Calculated properties

## cubic ZnInTlMgF6 (F-43m, No. 216)
DFT-HSE06 results
average electron effective mass: 0.44 m₀

## tetragonal BeHg2MgTe4 (P-4m2, No. 115)
DFT-r2SCAN results
average electron effective mass: 0.10 m₀

## tetragonal BiSeO (I4/mmm, No. 139)
DFT-PBEsol results
remark: doubtful: the gap is so narrow that the bands may be inverted
average electron effective mass: 0.25 m₀

## triclinic AuPb2I7 (P-1, No. 2)
DFT (LDA) results
remark: doubtful
average electron effective mass: 0.62 m₀